Calculated properties

DFT-HSE06 predicts that Ti2Mn2Ir2AlGe in P-4m2 has a density of states within about 0.2 eV of the Fermi energy of 0.250 states/eV per atom, an electron spin polarization in an energy window around EF of -99.06 % and a largest local spin magnetic moment μ_spin of 0.803 Bohr magnetons.
rev-vdW-DF2 predicts that Ta3TiC2Ge2 in P3m1 has a density of states within about 0.2 eV of the Fermi energy of 0.448 states/eV per atom.
DFT-HSE06 predicts that Nb3Pd in Pm-3n has a density of states within about 0.2 eV of the Fermi energy of 0.882 states/eV per atom, a GH of 84.87 GPa, an isotropic Young's modulus in the Voigt–Reuss–Hill (VRH) scheme of 223.5 GPa, a C11 of 386.1 GPa, a C12 of 111.5 GPa and a C44 of 60.86 GPa.
r2SCAN+rVV10 predicts that Ge3SSe2Te3 in P3m1 has a density of states within about 0.2 eV of the Fermi energy of 0.556 states/eV per atom.